First-principles data

* Gd-Pt compound GdPt [Pnma, orthorhombic]: BLYP Gd spin moment 6.92 μB